Calculated properties

Q: What does r²SCAN on r²SCAN+rVV10 geometries give for a surface Ru atom (bonded to H and 9 Ru; level with the adsorbate-free surface's top heavy atom) beside intact adsorbed Zr(NEtMe)4 on clean Ru(0001) (surface concentration Γ = 0.63 nm⁻²)?
A: The Bader effective charge of ruthenium in the ground state is -0.01 e and the q$_{Bader}$(Ru) with the core hole (hole charge included) is -0.28 e.

Task: estimate the HSE06 on r²SCAN geometries result for a Ga atom (bonded to 4 O; to 5 O without the defect; 2.27 Å from the defect) at an O vacancy (charge +2; the missing O was bonded to 3 Ga; nearest metals Ga at 1.8 Å, Ga at 2.0 Å, Ga at 2.3 Å, Ga at 2.5 Å and Ga at 3.2 Å) in amorphous In-Ga mixed oxide with a molar In-to-Ga ratio of 1:5 (remark: such values missed their lab check; a learned potential made the glass; includes a lasting rearrangement of the glass).
Answer: C_Q (e²qQ/h) of ⁷¹Ga 12.9 MHz